First-principles data

At the rev-vdW-DF2 level, the band of the Si-O stretch of O bonded to Si and Y (the higher in wavenumber of 2 such; one mode per cell) at the reacting site after the step Y-O-H* + HfCl4 → Y-O-HfCl3* + HCl (earlier: YCp3 binds at O-H and loses Cp as CpH, then H2O replaces the grafted group's Cp with OH, releasing CpH (twice)) on low-cristobalite SiO2(101) (single-silanol coverage: 4.9 nm⁻²) (1.6 nm² surface cell) (remark: one OH had gained or lost an atom beforehand, which the equation doesn't show; the product may have lower forms) shows an average length of the stretching bonds of 1.595 angstrom.
At the HSE06-D3(BJ) level, the band of the C-C stretch of CH bonded to two C and Ru (mixed with the bend of CH bonded to two C and Ru; the higher in wavenumber of 2 such; 2 modes per cell) at the reacting site after the step N-H* + RuCp2 → N-Ru(C5H5)* + CpH on (0001) face of beta-Si3N4 carrying 6.0 NH2 sites and 6.0 NH sites per nm² (1.5 nm² surface cell) (remark: the product may have lower forms) shows an average length of the stretching bonds of 1.429 angstrom.
At the PBEsol level, the band of the Ge-Si stretch of SiH3 bonded to Ge (one mode per cell) at the reacting site after the step Si2H6(g) → SiH3* + SiH3* (at neighbouring atoms of two dimers in one row (bare Si and bare Ge)) on Si(001)-(2×1):H surface (termination intact outside the sites involved) (2.4 nm² surface cell) (remark: the product may have lower forms) shows an average length of the stretching bonds of 2.375 angstrom.
According to r2SCAN+rVV10, the band of the C-C stretch of CH3 bonded to C (mixed with the rock of CH3 bonded to C; the 2nd highest in wavenumber of 3 such; one mode per cell) at the reacting site before the step O-H* + O-SiH2(NHtBu)* → (O)2SiH2* + tBuNH2 (earlier: SiH2(NHtBu)2 binds at O-H and loses NHtBu as tBuNH2) on a-InGaZnO4 surface at a coverage of 6.9 OH/nm² (1.2 nm² surface cell) (remark: one small patch, and a learned potential made the glass) has an average length of the stretching bonds of 1.532 angstrom, a Cartesian spring constant between the bonded atoms along the internuclear axis of 16.3 eV/Å² and a fraction of the band's vibrational character from the assigned motion of 46 %.
At the rev-vdW-DF2 level, the band of the Hf-O stretch of OH bonded to two Hf (one mode per cell) at the reacting site before the step O-H* + O-HfCl3* → (O)2HfCl2* + HCl (earlier: HfCl4 binds at O-H and loses Cl as HCl) on a-HfO2 surface at a coverage of 6.7 OH/nm² (1.2 nm² surface cell) (remark: one small patch, and a learned potential made the glass) shows an average length of the stretching bonds of 2.112 angstrom.
According to PBEsol, the band of the symmetric Mo-F stretch of F bonded to three Mo (one mode per cell) at the reacting site before the step F* + BF2* → BF3 (earlier: BF3 dissociates at its bond to F) on bare Mo(110) (1.1 nm² cell) has an average length of the stretching bonds of 2.166 angstrom.
At the rev-vdW-DF2 level, the band of the symmetric Mo-Cl stretch of Cl bonded to Mo (mixed with the motion of the slab's own bonds; skeletal bend at Mo bonded to three Cl and two O; one mode per cell) at the reacting site after the step O-MoCl4* + H2O → O-MoCl3(OH)* + HCl (earlier: MoCl5 binds at O-H and loses Cl as HCl) on hydroxylated α-Al2O3(0001), with 15.3 bridging OH per nm² (1.4 nm² cell) (remark: the product may have lower forms) shows an average length of the stretching bonds of 2.345 angstrom.